Simulation summary

When cubic Pr₂Ge₂O₇ (Fd3̄m) is calculated with DFT (r2SCAN) (remark: 4f moments left out), the net spin moment is 0.00 Bohr magnetons per atom.

When triclinic NaGdZn₆Ni₁₂O₃₂ (P1) is calculated with r2SCAN+U (remark: the magnetic order is undecided), the net spin moment is 0.13 Bohr magnetons per atom.

When hexagonal GaVO₃ (P6₃/mmc) is calculated with r2SCAN+U (remark: the magnetic order is undecided), the net spin moment is 0.40 Bohr magnetons per atom.

We ran DFT (r2SCAN) on monoclinic Ba₂WP₃ (C2/m) and found that its net spin moment is 0.00 Bohr magnetons per atom.

When cubic Sn₁₆OTe₁₅ (Im3̄m) is calculated with HSEsol, the net spin moment is 0.00 Bohr magnetons per atom.

We ran DFT (r2SCAN) on triclinic CsMg₂RhSb₃O₁₁(OH) (P1̄) and found that its net spin moment is 0.00 Bohr magnetons per atom.

When monoclinic NaAcCrTcO₆ (Cm) is calculated with hybrid DFT (HSE06), the net spin moment is 0.10 Bohr magnetons per atom.

We ran r2SCANh on triclinic Sr₄La₂Bi₂Mg₃NiTa₂Sb₂O₂₄ (P1̄) (remark: the magnetic order is undecided) and found that its net spin moment is 0.05 Bohr magnetons per atom.